Mg3CdTe4 (space group P-43m), interstitial Ar, an ordered alloy, with the pure elements as reservoirs by hybrid DFT (HSE06) (remark: a lower state may be missing; not checked against measurements) -> formation energy with Fermi level in mid gap 2.00 eV, most stable charge with Fermi level in mid gap 0.00 e, formation energy with Fermi level at valence band top (charge 0) 2.00 eV
cubic Y2O3 (space group Ia-3), Ge on Y's site, on the Y site with 6 O neighbours at a mean 2.28 Å, net spin 1 μB at charge -2 and 0 μB at charge -3 by HISS (remark: such values missed their lab check) -> relaxation energy (charge -2, from the geometry of charge -3) 0.98 eV, Huang Rhys factor (charge -2, from the geometry of charge -3) 23, effective phonon energy (charge -2, along the -2/-3 configuration coordinate) 36 meV, relaxation energy (charge -3, from the geometry of charge -2) 0.95 eV, Huang Rhys factor (charge -3, from the geometry of charge -2) 23, effective phonon energy (charge -3, along the -2/-3 configuration coordinate) 35 meV
HfSiO4 (space group I41/amd), Al on Si's site next to Ti on Hf's site, charge +1, spin 1, about C1 symmetry, nucleus: Ti with 8 O at 1.94 to 2.35 Å, part of the defect, 4.49 Å from the atom with the most spin by PBEsol on HSE06 geometries (remark: transition-metal guests' couplings missed their lab check; much of the isotropic part may be the PAW potential's error; the orbital term is left out, and may be large) -> isotropic ⁴⁷Ti hyperfine coupling a 1.33 MHz
Al(CH3)3 adsorbed on Mo(321) precovered with 6.3 Br per nm², 1.11 nm² cell by optB88-vdW//rev-vdW-DF2 (remark: the same calculation in rev-vdW-DF2 missed its lab check on clean surfaces; an adsorbed state may be short-lived) -> adsorption energy (negative if bound) -0.56 eV, change in adsorption energy from the clean surface (positive if weaker) 1.81 eV
interphase-boundary diffusion of O along coincidence-matched Cu(111)/Al-terminated α-Al₂O₃(0001), 13:4 surface unit cells, twist angle 13.9°, in-plane strain in Al₂O₃ of -4.2% and -4.2% by DFT (r2SCAN) (remark: this method missed its lab check; an idealized interface; the cell's two interfaces act on each other across the thin layer) -> energy of the substitutional O above the most stable state of O there 0.61 eV, energy of the interstitial O above the most stable state of O there 0.00 eV
bare Ni(111), C atom (in C2H5; bonded to 2 H and C, and to 3 Ni of the surface) of the adsorbed product of the step ZnEt2 → ZnEt* + Et*, coverage 1.20 per nm² by r2SCAN+rVV10 (remark: the product may have lower forms) -> bond length C-H 1.13 Å, bond length C-C 1.54 Å, shortest bond length C-Ni (to the surface) 2.06 Å, longest bond length C-Ni (to the surface) 2.17 Å, height above the adsorbate-free surface's top heavy atom 1.6 Å
InGaZnO₄ (amorphous, 6.9 surface OH per nm²), Hf atom (bonded to 4 N, and to O of the surface) of intact adsorbed Hf(NEtMe)4, at a coverage of 0.43/nm² by r2SCAN ΔSCF on r2SCAN+rVV10 geometries (remark: its lab check passed, but had no case like this; one small patch, and a learned potential made the glass; the surface is metastable, as it has a lower form; its calibration, in a metal, may not carry over; at best metastable, as a reacted form is lower; less sure for a transition metal in a compound) -> core-level Hf 4f7/2 binding energy (from the vacuum level of the adsorbate-free surface, calibrated to one measured line) 20.21 eV
amorphous In-Ga-Zn-O (In:Ga:Zn = 1:1:2), H on metal at an O vacancy holding one H (charge -1; with two electrons trapped on metals) by DFT (r2SCAN) (remark: such values missed their lab check, which had only other elements; a learned potential made the glass; most sites may ionize in a larger cell; some sites include a lasting rearrangement of the glass; most sites are probably less stable than at charge +1) -> size of the quadrupole coupling C_Q of ²H (mean over 29 sites) 0.062 MHz, size of the quadrupole coupling C_Q of ²H (lowest of 29 sites) 0.031 MHz, size of the quadrupole coupling C_Q of ²H (highest of 29 sites) 0.098 MHz, scatter (1σ) of the size of the quadrupole coupling C_Q of ²H (over 29 sites) 0.018 MHz, size of the quadrupole coupling C_Q of ²H (mean over the 8 sites where it's bonded to 1 Ga and 1 Zn) 0.076 MHz, size of the quadrupole coupling C_Q of ²H (mean over the 5 sites where it's bonded to 1 In and 1 Zn) 0.063 MHz
GaP (space group F-43m), recoiling P atom, bonded to 4 Ga, 144-atom cell at 0 K, kicked about 3° off [-1-1-1], 3° from pointing at a bonded neighbour, on a line that passes 0.1 Å from the Ga atom 2.4 Å ahead, one trajectory after a recoil of 14.3 eV by r2SCAN molecular dynamics (remark: the pseudopotentials are a few % off in the closest collision) -> distance of the struck atom from its site (at 39.36 fs) 0.32 Å, distance of the struck atom from its site (at 59.81 fs) 1.12 Å, distance of the struck atom from its site (at 89.65 fs) 1.91 Å, distance of the struck atom from its site (at 131.03 fs) 1.01 Å, distance of the struck atom from its site (at 193.48 fs) 1.09 Å, distance of the struck atom from its site (at 293.54 fs) 0.82 Å
m-HfO₂, silicon atom occupying a hafnium lattice site next to the copper interstitial (Si_Hf–Cuᵢ), charge +3, atom: O with 1 Cu at 1.82 Å, 1 Si at 1.86 Å and 2 Hf at 2.43 to 2.52 Å, 1.8 Å from the defect by PBEsol ΔSCF on r2SCAN geometries (remark: such values missed their lab check; less sure, as charge may have moved towards the hole) -> core-level O 1s binding-energy shift (relative to the same site in the perfect crystal) 1.60 eV, core-level O 1s binding-energy shift (relative to the mean over O's sites in the perfect crystal) 1.36 eV
hydroxylated anatase TiO₂(001) at a terminal OH coverage of 4.7 nm⁻², C atom (in C7H18NSi, which has no bond to the surface; bonded to 3 H and Si; C-Si 1.86 Å) of reacted trimethyl(pyrrolidino)silane (turned into C7H18NSi (with H from the slab, with no bond to the surface)), at a coverage of 0.78/nm² by r2SCAN ΔSCF on r2SCAN+rVV10 geometries (remark: its lab check passed, but had no case like this; the real surface's full reconstruction is left out; other products may be lower) -> core-level C 1s binding energy (from the vacuum level of the adsorbate-free surface, calibrated to one measured line) 291.03 eV
amorphous In-Ga-Zn-O (In:Ga:Zn = 1:4:1), O atom (bonded to 2 Ga at 1.85 to 1.88 Å), defect-free quenched configuration #7 by DFT (r2SCAN) (remark: such values missed their lab check; a learned potential made the glass) -> quadrupole coupling C_Q of ¹⁷O 5.80 MHz, field-gradient asymmetry η 0.20
HBr adsorbed on GaN(0001), with three Cl for every four top Ga atoms, coverage 0.95 per nm², intact by r2SCAN+rVV10 (remark: the slab has an unscreened polarization field) -> shortest nonbonded distance from adsorbate H to surface Cl 2.62 Å, largest change in Br-H bond length on adsorption 0.006 Å
amorphous In-Zn oxide (In:Zn = 5:1), O atom (bonded to 4 In; 3.22 Å from the defect) at an O vacancy holding two H (charge +2; as one H on metal and a hydroxyl; the missing O was bonded to 2 In and 1 Zn; nearest metals Zn at 1.8 Å, In at 2.2 Å, In at 2.5 Å, In at 3.4 Å and In at 3.4 Å) by HSE06 on r2SCAN geometries (remark: such values missed their lab check; a learned potential made the glass) -> quadrupole coupling C_Q of ¹⁷O 1.81 MHz
initially bare Al(111), then modified (added F: 10.9 per nm²), recoil ejection of AlF from the surface, kick along the outward normal to the group AlF as a whole with ligands that it shared with its neighbours, which has 6 Al-Al and 1 F-Al bonds to the surface and whose Al lies 4.28 Å below the highest atom, 0.83 nm² cell at 0 K, one trajectory after a recoil of 4.375 eV by r2SCAN molecular dynamics -> kinetic energy of the AlF along the normal (at 220.71 fs) 0.18 eV, kinetic energy of the AlF along the normal (at 282.82 fs) 0.14 eV, kinetic energy of the AlF along the normal (at 351.47 fs) 0.11 eV, kinetic energy of the AlF along the normal (at 429.93 fs) 0.09 eV
corundum (Al₂O₃), arsenic atom occupying an aluminum lattice site (As_Al), spin-polarized, total moment 1 μB at charge state -3 and 0 μB at charge state -4, not the lowest-energy structure but a metastable one at charge state -4 by HISS (remark: one charge is never the lowest (negative U); an unsure charge correction; such values missed their lab check) -> relaxation energy (charge -3, from the geometry of charge -4) 1.88 eV, Huang Rhys factor (charge -3, from the geometry of charge -4) 45, effective phonon energy (charge -3, along the -3/-4 configuration coordinate) 36 meV, relaxation energy (charge -4, from the geometry of charge -3) 1.99 eV, Huang Rhys factor (charge -4, from the geometry of charge -3) 43, effective phonon energy (charge -4, along the -3/-4 configuration coordinate) 41 meV